Simulation summary

formula; space group; system; functional; remark; formation enthalpy [eV]
In4PAs2Sb; I-4; neutral arsenic on the antimony site (AsSb), 32-atom host supercell, chemical potentials taken from the elemental phases; MACE-MPA-0 (machine-learned potential); -; -0.34
Pt7PdGe3Si5; Pm; neutral platinum vacancy (VPt) (next to 1 Ge, 4 Pt and 5 Si), 32-atom host supercell, chemical potentials taken from the elemental phases; HSE; doubtful: it includes the strain energy of another functional's geometry; 2.35
Mg14GaSn; P4/mmm; neutral Ga-on-Mg antisite (site 4 of 5), 32-atom cell, from the pure elements; r²SCAN-L; -; -0.12
BaCuSn; P63/mmc; neutral tin vacancy (VSn), 24-atom host supercell, chemical potentials taken from the elemental phases; PET-MAD-S 1.6 (machine-learned potential); -; 1.68
NbW6Mo; P4/mmm; neutral molybdenum on the niobium site (MoNb), 32-atom host supercell, chemical potentials taken from the elemental phases; r²SCAN; -; 0.27
V2W3N5; P-6m2; neutral vanadium on the tungsten site (site 2 of 2), 40-atom host supercell, chemical potentials taken from the elemental phases; r²SCAN+rVV10; doubtful: it includes the strain energy of another functional's geometry; -2.78
TaNbMo6; P4/mmm; neutral tantalum on the niobium site (TaNb), 32-atom host supercell, chemical potentials taken from the elemental phases; r²SCAN; -; -0.12
Ca2Mg3Zn; R-3m; neutral zinc on the magnesium site (ZnMg), 24-atom host supercell, chemical potentials taken from the elemental phases; GGA-PBEsol; -; -0.12
Ga8PAs4Sb3; R3m; neutral Sb vacancy (site 2 of 3), 48-atom cell, from the pure elements; DFT-LDA; doubtful: it includes the strain energy of another functional's geometry; 2.54
Ni3Au2CuSn6; P-31m; neutral nickel on the gold site (NiAu), 36-atom host supercell, chemical potentials taken from the elemental phases; MACE-MPA-0 (machine-learned potential); -; 0.07
Cd2SeTe; P-4m2; neutral tellurium interstitial (Te_{i}), 32-atom host supercell, chemical potentials taken from the elemental phases; MACE-MPA-0 (machine-learned potential); -; 1.40
Cd5HgSeTe5; P3m1; neutral Cd vacancy (site 4 of 5), 36-atom cell, from the pure elements; r²SCAN+rVV10; doubtful: it includes the strain energy of another functional's geometry; 2.74